Calculated properties

Calculations on an O vacancy with 2 N in place of 2 O beside it near the interface of amorphous Al2O3 on β-Ga2O3(-201) (in the amorphous Al2O3, 1.1 Å away from interface 1) with HISS (remark: one site in one model; one charge is only metastable; the same calculation in HSE06 missed its lab check) yield a transition level above valence band of β-Ga2O3 (-1/-2) of 5.48 eV.
With r2SCAN, we obtain for C on O's site with added H near the interface of amorphous SiO2 on β-Ga2O3(-201) (3.2 Å from interface 1 on the β-Ga2O3 side) (remark: one site in one model; a metastable level in HSE06; includes a wider rearrangement of the stack; the same calculation in HSE06 missed its lab check) a transition level above valence band of β-Ga2O3 (+4/+3) of 0.48 eV and a transition level above valence band of β-Ga2O3 (+3/+2) of 2.55 eV.